Simulation summary

formula & space group & case & functional & remark & VBM depth below vacuum [eV] \\
\hline
BiRhBr₆ & - & neutral Bi vacancy in a sheet, 32-atom cell & HSE06 hybrid DFT & - & 7.24 \\
Ag₂HgSiSe₄ & I-42m, No. 121 & (100) slab, 5.8 Å film & WC & - & 5.36 \\
Tl2ZrF6 & P-3m1 & (10-10) surface, 15.8 Å film & HSE06 hybrid DFT & - & 8.07 \\
MgHg2Zn2Se5 & I-4m2 & (100) surface, 6.2 Å film & DFT (PBEsol) & - & 5.39 \\
Ba₂MgAl₂As₄ & C2/m, No. 12 & (010) slab, 8.1 Å film & DFT-LDA & - & 3.67 \\
BaSr₂Sc₂O₆ & I4/mmm, No. 139 & (101) slab, 8.0 Å film & SCAN+rVV10 & - & 4.68 \\
wurtsalt ZnZrN₂ & - & (11-20) slab, 9.8 Å film & r2SCAN meta-GGA & - & 4.47 \\
Li₂OsCl₆ & R-3, No. 148 & freestanding sheet, 1 layer & HSE06 hybrid DFT & - & 7.17 \\
YInSe₂ & R3m, No. 160 & (11-20) slab, 8.1 Å film & EV93 & - & 4.18 \\
ordered RbCl₀.₈I₀.₂ & C2/m, No. 12 & (100) slab, 6.8 Å film & HSE12s & - & 5.84 \\
Sn₂Ge₃SeTe₄ & R3m, No. 160 & (11-20) slab, 8.7 Å film & DFT (PBEsol) & - & 4.61 \\
Mg₂CdZn₂S₅ & I-4m2, No. 119 & (100) slab, 7.8 Å film & AM05 & - & 5.88 \\
SrNiTeO₆ & P312, No. 149 & (11-20) slab, 10.0 Å film & r2SCAN meta-GGA & doubtful: the cells may be in different spin or electronic states, so their differences needn't come from the stated change & 6.29 \\
Cd₂HgTe₃ & Cmc2₁, No. 36 & (100) slab, 13.8 Å film & DFT (PBEsol) & - & 5.14 \\
MgYAlGe₂ & P3m1, No. 156 & (11-20) slab, 4.2 Å film & r2SCAN+SOC & - & 4.25 \\
WMo₂S₆ & - & freestanding sheet & r2SCAN meta-GGA & - & 6.05 \\